Computed values

Compound  Space group  System  Method  Remark  Result
monoclinic WMo3Se4Te4  Pm  neutral tellurium monovacancy (site 3 of 4), 24-atom host supercell  rev-vdW-DF2  -  computed highest occupied to lowest unoccupied eigenvalue gap 0.159 eV
pyrite-type ZnSe2  Pa-3  neutral selenium-on-zinc antisite defect, 24-atom host supercell  LDA  -  computed highest occupied to lowest unoccupied eigenvalue gap 0.000 eV
trigonal Mg4AsBr3Cl2  P31m  substitutional selenium on the bromine site, 1 in every 9 substituted  HSE06@PBE  -  computed highest occupied to lowest unoccupied eigenvalue gap 1.464 eV; total magnetic moment per cell 1 μB; maximum spin magnetic moment on a single atom 0.214 μB
monoclinic GeSi5  P2/m  substitutional phosphorus on the silicon site (site 3 of 5), 1 in every 20 substituted  WC  -  computed highest occupied to lowest unoccupied eigenvalue gap 0.000 eV
Ba2AlSbO6  P4/mmm  neutral O vacancy (next to 2 Sb), 30-atom cell  PBE  -  computed highest occupied to lowest unoccupied eigenvalue gap 0.097 eV; computed max. energy gap near EF 0.214 eV
rhombohedral BiSbSe3  R3m  substitutional cadmium on the bismuth site, 14.3% Cd-doped, under -0.5% (0001) epitaxial strain  PBE+D3(BJ)  -  computed highest occupied to lowest unoccupied eigenvalue gap 0.000 eV; computed max. energy gap near EF 0.270 eV
rhombohedral ordered PbS0.5Se0.5  R-3m  -  PBEsol  -  computed highest occupied to lowest unoccupied eigenvalue gap 0.111 eV
In2Ga3As3Sb2  Cm  neutral As vacancy (site 3 of 3), 30-atom cell  HSE06  doubtful: the moment doesn't fit the electron count, so bands are partly filled on this k-mesh  computed highest occupied to lowest unoccupied eigenvalue gap 0.000 eV; total magnetic moment per cell 1.459 μB; maximum spin magnetic moment on a single atom 0.125 μB
monoclinic SnGe5Se6  Pm  neutral selenium monovacancy (site 2 of 4), 24-atom host supercell  LDA  -  computed highest occupied to lowest unoccupied eigenvalue gap 0.000 eV
SnSi2CGe2  P3m1  -  HSE06  -  computed highest occupied to lowest unoccupied eigenvalue gap 0.094 eV
orthorhombic ordered Si0.125Ge0.875  Amm2  neutral germanium monovacancy (site 4 of 5), 32-atom host supercell  PBE  -  computed highest occupied to lowest unoccupied eigenvalue gap 0.000 eV
rhombohedral In2CTe  R3m  at a (0001) biaxial strain of -1%, indices referred to the ordered structure's axes  PBE  -  computed highest occupied to lowest unoccupied eigenvalue gap 0.000 eV